Calculated properties

Y3Mg3IrCuAl (#174) was studied in DFT-r2SCAN, where its field gradient Vzz (Ir) equals 29.6 ×10²¹ V/m², its field gradient's asymmetry (Ir) equals 0.00, its quadrupole coupling size (Ir) equals 584 MHz and its highest NQR line (Ir) equals 292 MHz.
Within r2SCAN+rVV10, Pd2AuF6 (#12) is found to have a field gradient Vzz (Au) of 3.56 ×10²¹ V/m², a field gradient's asymmetry (Au) of 0.87, a quadrupole coupling size (Au) of 47.1 MHz and a highest NQR line (Au) of 26.3 MHz.
Sc4MgIr2Cu (#166) was studied in DFT-r2SCAN, where its field gradient Vzz (Ir) equals -1.40 ×10²¹ V/m² and its field gradient's asymmetry (Ir) equals 0.00.
Within DFT-r2SCAN, Ba4Zn2In (#166) is found to have a field gradient Vzz (Zn) of 0.26 ×10²¹ V/m², a quadrupole coupling size (Zn) of 0.766 MHz, a highest NQR line (Zn) of 0.230 MHz, a field gradient Vzz (In) of -0.87 ×10²¹ V/m², a quadrupole coupling size (In) of 16.2 MHz and a highest NQR line (In) of 2.70 MHz.
RhIr2Ga4 (#139) was studied in DFT-r2SCAN, where its field gradient Vzz (Ir) equals 4.17 ×10²¹ V/m², its field gradient's asymmetry (Ir) equals 0.02, its quadrupole coupling size (Ir) equals 82.3 MHz and its highest NQR line (Ir) equals 41.2 MHz.
Within DFT-r2SCAN, TiPtCu2Zn (#11) is found to have a field gradient Vzz (Pt) of -6.17 ×10²¹ V/m² and a field gradient's asymmetry (Pt) of 0.20.
Y3Au (#62) was studied in DFT-r2SCAN, where its field gradient Vzz (Au) equals 29.3 ×10²¹ V/m², its field gradient's asymmetry (Au) equals 0.36, its quadrupole coupling size (Au) equals 387 MHz and its highest NQR line (Au) equals 198 MHz.
HoPtGa (#62) was studied in DFT-r2SCAN, where its field gradient Vzz (Pt) equals 29.8 ×10²¹ V/m² and its field gradient's asymmetry (Pt) equals 0.32.
Hg2PuF4 (#12) was studied in r2SCAN+U, where its field gradient Vzz (Hg) equals -20.2 ×10²¹ V/m², its field gradient's asymmetry (Hg) equals 0.72, its quadrupole coupling size (Hg) equals 189 MHz and its highest NQR line (Hg) equals 102 MHz.
SrIrSn5 (P4/mmm) was studied in DFT-r2SCAN, where its field gradient Vzz (Ir) equals 6.42 ×10²¹ V/m² and its field gradient's asymmetry (Ir) equals 0.00.
Within DFT-r2SCAN, PdPtB (#10) is found to have a field gradient Vzz (Pd) of -5.78 ×10²¹ V/m², a field gradient Vzz (Pt) of -15.5 ×10²¹ V/m² and a field gradient's asymmetry (Pt) of 0.63.
Within DFT-r2SCAN, YMg14Fe (Amm2) is found to have a field gradient Vzz (Fe) of -3.85 ×10²¹ V/m² and a field gradient's asymmetry (Fe) of 0.03.
Within DFT-r2SCAN, Ru3Ir (#25) is found to have a field gradient Vzz (Ir) of -2.02 ×10²¹ V/m², a field gradient's asymmetry (Ir) of 0.49, a quadrupole coupling size (Ir) of 39.8 MHz and a highest NQR line (Ir) of 20.7 MHz.
Within DFT-r2SCAN, SrAu2Zn4 (#136) is found to have a field gradient Vzz (Au) of 31.5 ×10²¹ V/m² and a field gradient's asymmetry (Au) of 0.06.
Within r2SCAN+rVV10, AgPtTe4 (C2/m) is found to have a field gradient Vzz (Pt) of 4.77 ×10²¹ V/m² and a field gradient's asymmetry (Pt) of 0.08.
Within DFT-r2SCAN, Pt2InGe2 (#12) is found to have a field gradient Vzz (Pt) of -14.0 ×10²¹ V/m² and a field gradient's asymmetry (Pt) of 0.94.
Within DFT-r2SCAN, Ca2NbIr4Ge3 (P-4m2) is found to have a field gradient Vzz (Nb) of -0.16 ×10²¹ V/m².
Within DFT-r2SCAN, Ca6Au2S (P21/c) is found to have a field gradient Vzz (Au) of 11.2 ×10²¹ V/m², a field gradient's asymmetry (Au) of 0.91, a quadrupole coupling size (Au) of 148 MHz and a highest NQR line (Au) of 83.6 MHz.
Within DFT-r2SCAN, DyPtGa (#62) is found to have a field gradient Vzz (Pt) of 29.3 ×10²¹ V/m² and a field gradient's asymmetry (Pt) of 0.31.
SrPdAu (#12) was studied in DFT-r2SCAN, where its field gradient Vzz (Au) equals 13.8 ×10²¹ V/m², its field gradient's asymmetry (Au) equals 0.06, its quadrupole coupling size (Au) equals 183 MHz and its highest NQR line (Au) equals 91.4 MHz.
Within DFT-r2SCAN, Sr2AuZnN (#11) is found to have a field gradient Vzz (Au) of 23.8 ×10²¹ V/m², a field gradient's asymmetry (Au) of 0.84, a quadrupole coupling size (Au) of 315 MHz and a highest NQR line (Au) of 175 MHz.
Sr2AuSn6 (#38) was studied in DFT-r2SCAN, where its field gradient Vzz (Au) equals -9.05 ×10²¹ V/m², its field gradient's asymmetry (Au) equals 0.20, its quadrupole coupling size (Au) equals 120 MHz and its highest NQR line (Au) equals 60.3 MHz.
Within DFT-r2SCAN, MnRhIr2 (#123) is found to have a field gradient Vzz (Mn) of 1.17 ×10²¹ V/m² and a field gradient Vzz (Rh) of -1.29 ×10²¹ V/m².
Within r2SCAN+rVV10, La3AuN (#63) is found to have a field gradient Vzz (Au) of 21.9 ×10²¹ V/m², a field gradient's asymmetry (Au) of 0.36, a quadrupole coupling size (Au) of 290 MHz and a highest NQR line (Au) of 148 MHz.
Within DFT-r2SCAN, IrTlPbH6 (#156) is found to have a field gradient Vzz (Ir) of -10.3 ×10²¹ V/m², a field gradient's asymmetry (Ir) of 0.00, a quadrupole coupling size (Ir) of 203 MHz and a highest NQR line (Ir) of 101 MHz.
Ca4Pd7Au6 (#229) was studied in DFT-r2SCAN, where its field gradient Vzz (Au) equals -19.3 ×10²¹ V/m², its field gradient's asymmetry (Au) equals 0.00, its quadrupole coupling size (Au) equals 256 MHz and its highest NQR line (Au) equals 128 MHz.
CuHgSI (#33) was studied in r2SCAN+rVV10, where its field gradient Vzz (Hg) equals -56.0 ×10²¹ V/m² and its field gradient's asymmetry (Hg) equals 0.17.
BaAu2GeS4 (C2221) was studied in DFT-r2SCAN, where its field gradient Vzz (Au) equals -47.0 ×10²¹ V/m² and its field gradient's asymmetry (Au) equals 0.18.
Within DFT-r2SCAN, Tb5Au2Sb (#140) is found to have a field gradient Vzz (Au) of -15.0 ×10²¹ V/m², a field gradient's asymmetry (Au) of 0.81, a quadrupole coupling size (Au) of 198 MHz and a highest NQR line (Au) of 110 MHz.
La2PtGa7 (#115) was studied in DFT-r2SCAN, where its field gradient Vzz (Pt) equals -12.5 ×10²¹ V/m² and its field gradient's asymmetry (Pt) equals 0.00.
Within DFT-r2SCAN, CaPt (P63/mmc) is found to have a field gradient Vzz (Pt) of -38.6 ×10²¹ V/m² and a field gradient's asymmetry (Pt) of 0.00.
Within DFT-r2SCAN, Ba3Sr4Ag2 (#12) is found to have a field gradient Vzz (Ag) of 5.06 ×10²¹ V/m² and a field gradient's asymmetry (Ag) of 0.14.